Computed values

formula  symmetry  system  method  result
TiVO4  I-4m2  +2.25% shear strain between [110] and [001]  LDA  net spin moment 0.1 Bohr magnetons per atom
tetragonal TaVO₄  I4₁md, tetragonal  -  PBE+U  formation energy from the elements -3.0 eV atom⁻¹
tetragonal MgSrBr₄  P4/mmm, tetragonal  -  RPBE  formation energy from the elements -1.6 eV atom⁻¹
ordered GeS₀.₅Se₁.₅  -  nanosheet, same cell size and shape as Hf₂SSe₃  PBEsol  electron affinity (EA) 5.9 eV